According to GGA-PBE, neutral Ga$_{Sb}$ (next to 3 Al and 1 Ga) in rhombohedral ordered Ga$_{0.5}$Al$_{0.5}$Sb (space group R3m) (pure-element reservoirs, 28-atom supercell) has a defect formation energy of 1.74 eV.

At the SevenNet-0 (machine-learned potential) level, neutral O$_{i}$ in tetragonal ordered Zr$_{0.75}$Ti$_{0.25}$O$_2$ (space group I$\bar{4}$2m) (pure-element reservoirs, 24-atom supercell) shows a defect formation energy of 1.95 eV.

At the MACE-MPA-0 (machine-learned potential) level, neutral N$_{i}$ in trigonal TiCoGe (space group P31m) (pure-element reservoirs, 27-atom supercell) shows a defect formation energy of 0.67 eV.

At the MACE-MPA-0 (machine-learned potential) level, a neutral Ga-on-Te antisite in Ga4TeSe3 (space group P3m1) (32-atom cell, from the pure elements) (remark: doubtful: it includes the strain energy of another functional's geometry) shows a defect formation energy of 2.17 eV.

According to GGA-PBE, neutral V$_{Zn}$ (site 2 of 2) in monoclinic Zn$_2$GaAl$_3$O$_8$ (space group Cm) (pure-element reservoirs, 28-atom supercell) (remark: doubtful: it includes the strain energy of another functional's geometry) has a defect formation energy of 5.35 eV.

According to LDA, neutral H$_{i}$ in 4H-tin diselenide (space group P6$_3$mc) (-3% biaxial (0001) strain, 24-atom supercell, Se-rich conditions) has a defect formation energy of 0.26 eV.

At the r²SCAN+D3(BJ)-ATM level, neutral V$_{N}$ (next to 2 Al and 4 Sc) in monoclinic ordered Sc$_{0.5}$Al$_{0.5}$N (space group C2/m) (pure-element reservoirs, 24-atom supercell) shows a defect formation energy of 4.38 eV.

At the GGA-PBEsol level, neutral V$_{Si}$ (site 1 of 5) in monoclinic ordered Ge$_{0.375}$Si$_{0.625}$ (space group Cm) (32-atom supercell, Si-rich conditions) shows a defect formation energy of 3.36 eV.

At the r²SCAN level, a neutral Si vacancy (site 3 of 4) in SnSi4C5 (space group Cm) (30-atom cell, from the pure elements) (remark: doubtful: it includes the strain energy of another functional's geometry) shows a defect formation energy of 7.82 eV.

According to GGA-PBEsol, neutral Ni$_{Si}$ in tetragonal nickel disilicide (space group I4/mcm) (+0.8% biaxial (001) strain, 24-atom supercell, Si-rich conditions) has a defect formation energy of 0.61 eV.

At the GGA-PBE level, neutral N$_{i}$ in cubic TiGa$_3$N$_4$ (space group Pm$\bar{3}$m) (pure-element reservoirs, 32-atom supercell) shows a defect formation energy of 1.89 eV.

According to r²SCAN, neutral V$_{Pd}$ in cubic palladium (space group Fm$\bar{3}$m) (pure-element reservoirs, 27-atom supercell) (remark: doubtful: it includes the strain energy of another functional's geometry) has a defect formation energy of 1.11 eV. Experiment gives Pd (fcc, Fm-3m) a vacancy formation energy of 1.85 eV.